DFT results

compound  symmetry  method  result  experiment
CsPaH$_2$Cl$_8$  P$\bar{1}$  r2SCAN+rVV10  density-of-states mass of conduction electrons 29 mₑ; effective density of states at the conduction band edge at 300 K 4e+21 cm^-3; E$_{CB2}$ − E$_{CB1}$ 0.26 eV; effective mass of holes 5.9 mₑ; hole DOS mass m$_{dh}$ 8.8 mₑ; N$_v$ at 300 K 6.6e+20 cm^-3  -
Mn$_2$P$_5$O$_{15}$  P2/c  r2SCAN+U  net magnetization 0.41 μ_B/atom  -
Sr3In2O5Br2  I4/mmm  r2SCAN+rVV10  electron effective mass in the ab plane 0.28 mₑ; electron effective mass along [001] 0.55 mₑ  -
Ca$_2$Mg$_3$Ir$_2$  C2/m  r²SCAN  elastic stiffness C11 90.9 GPa; elastic stiffness C12 38.5 GPa; elastic stiffness C13 40.0 GPa; elastic stiffness C22 106 GPa; elastic stiffness C23 60.7 GPa; elastic stiffness C33 101 GPa  -
CsKTcO4  P21/m  r²SCAN  V$_{zz}$ at the Cs nucleus -3.39 ×10²¹ V/m²; cesium electric field gradient (EFG) asymmetry parameter 0.04; magnitude of C$_Q$(Cs) 0.281 MHz; highest nuclear quadrupole resonance frequency of cesium 0.060 MHz; V$_{zz}$ at the K nucleus -0.91 ×10²¹ V/m²; potassium electric field gradient (EFG) asymmetry parameter 0.44  -
SnNb$_3$O$_6$  P6$_3$/mcm  r²SCAN  2p-projected electron count per O site in the occupied bands 4.8; mean energy of the filled oxygen 2p states measured from the Fermi level -4.76 eV  -
Ca$_3$LaP$_3$  P2$_1$3  r2SCAN shifted to the HSE06 gap  coefficient of direct absorption for 589 nm light 5.9 per μm; photovoltaic efficiency limit of a 0.5 μm film from direct optical transitions 24.4 %  -
La$_3$Pt$_2$Cu$_2$Ge$_4$  Immm  r²SCAN  average net Bader charge per La atom 1.55 e; average net Bader charge per Pt atom -0.92 e; average net Bader charge per Cu atom -0.49 e; average net Bader charge per Ge atom -0.46 e  -
Mg$_3$Pt$_3$Zn$_2$  Immm  r²SCAN  minimum platinum–zinc bond distance d$_{min}$ 2.65 Å; minimum magnesium–platinum bond distance d$_{min}$ 2.73 Å  -
CdBeS2  P-4m2  r²SCAN  mean atoms-in-molecules (AIM) basin volume for Cd 19.4 Å^3; mean atoms-in-molecules (AIM) basin volume for Be 2.2 Å^3; mean atoms-in-molecules (AIM) basin volume for S 27.9 Å^3  -
Ra$_2$OIF  C2/m  r2SCAN+rVV10  hull distance 0.0 meV/atom; cohesive energy E$_c$ 4.66 eV per atom; theoretical density 6.63 g/cm3; formation energy with SOC -2.953 eV per atom  -
NaMo$_6$Cl$_{13}$  P$\bar{1}$  r2SCAN+U+rVV10 shifted to the HSE06 gap  n(0) 2.36; ε$_∞$ 5.59; refractive index at 589 nm 2.53; long-wavelength refractive-index anisotropy 0.033; birefringence value (Δn) at λ = 589 nm 0.044; Abbe's number 10  -
Na4Y3InO8  R-3m  r²SCAN  volume 13.4 Å3/atom  -
Cs$_2$TcH$_9$  P$\bar{6}$2m  r2SCAN shifted to the HSE06 gap  n(0) 1.71; ε$_∞$ 2.93; refractive index at 589 nm 1.74; long-wavelength refractive-index anisotropy 0.004; birefringence value (Δn) at λ = 589 nm 0.003; Abbe's number 35  -
Li4Y3BiSe8  R-3m  r2SCAN shifted to the HSE06 gap  energy at which direct absorption first reaches 1 per micrometre 3.01 eV; calculated energy difference ΔE (absorption onset minus band gap) 0.40 eV; energy at which direct absorption first reaches 10 per micrometre 3.48 eV; coefficient of direct absorption for 589 nm light 0.00 per μm; photovoltaic efficiency limit of a 0.5 μm film from direct optical transitions 3.9 %  -
LaPt$_2$Al$_4$  Pnma  r²SCAN  bulk modulus B$_0$ 116 GPa  -
LaOsSi  P4/nmm  r²SCAN  3p-projected electron count per Si site in the occupied bands 2.8; mean energy of the filled silicon 3p states measured from the Fermi level -3.38 eV  -
CaSiTeO$_6$  P312  r²SCAN  volume 11.8 Å3/atom  -
BaCu$_2$In$_3$  P6/mmm  r²SCAN  V$_{zz}$ at the Ba nucleus 6.96 ×10²¹ V/m²; barium electric field gradient (EFG) asymmetry parameter 0.00; magnitude of C$_Q$(Ba) 39.7 MHz; highest nuclear quadrupole resonance frequency of barium 19.9 MHz; V$_{zz}$ at the Cu nucleus -0.67 ×10²¹ V/m²; copper electric field gradient (EFG) asymmetry parameter 0.00  -
Rb$_2$WF$_7$  Pmn2$_1$  r2SCAN+U  volume magnetization μ$_{0M}$ 0.064 T  -
CsCePo$_2$  R$\bar{3}$m  r2SCAN+rVV10  volume 44.6 Å3/atom  -
Ta$_4$Nb$_3$W$_2$  C2/m  r²SCAN  elastic stiffness C44 48.6 GPa; elastic stiffness C55 71.0 GPa; elastic stiffness C66 47.3 GPa; elastic stiffness C15 0.6 GPa; elastic stiffness C25 -0.2 GPa; elastic stiffness C35 0.5 GPa  -
Zr$_6$CoAu$_2$  P$\bar{6}$2m  r²SCAN  bulk modulus B$_0$ 123 GPa  -
RuSbTe  P2$_1$  r²SCAN  r²SCAN bandgap excluding SOC 0.94 eV  RuSbTe (P21/c): band gap = 0.5 eV
SrLa5In6  Immm  r²SCAN  avg. Im ε$_{inter}$ for λ from 800 to 2500 nm 33  -
Cs$_3$Ca$_2$HgF$_9$  P$\bar{3}$m1  r²SCAN  electron effective mass in the ab plane 1.4 mₑ; electron effective mass along [001] 1.5 mₑ  -
Ag$_2$NiF$_8$  P2$_1$/c  r2SCAN+U  hull distance 0.0 meV/atom; theoretical density 4.89 g/cm3  -
Nb$_6$IrGa  Pm$\bar{3}$  r²SCAN  density of states at the Fermi energy 0.84 per eV per atom  -
Ba$_2$CaPtO$_6$  Fm$\bar{3}$m  r²SCAN  optical reflectivity R at 450 nm 7 %; optical reflectivity R at 550 nm 7 %; optical reflectivity R at 633 nm 16 %; optical reflectivity R at 650 nm 20 %  -
MgInSn  P2/m  r²SCAN  spectral position of the reflectivity minimum 420 nm; reflectance at the dip 76 %  -
Zr$_2$Au  C2/m  r²SCAN  4d-projected local density of states at the Fermi level per eV per zirconium atom 0.87; 5d-projected local density of states at the Fermi level per eV per gold atom 0.070  -
Y4Ga12Sn  Im-3m  r²SCAN  5s-projected electron count per Sn site in the occupied bands 1.3; mean energy of the filled tin 5s states measured from the Fermi level -7.62 eV; 5p-projected electron count per Sn site in the occupied bands 2.5; mean energy of the filled tin 5p states measured from the Fermi level -4.06 eV  -